Simulation summary

Crystal; Space group; Method; Calculated lowest direct bandgap [eV]
BeCl4Cu2; I-42m; HSE06; 3.957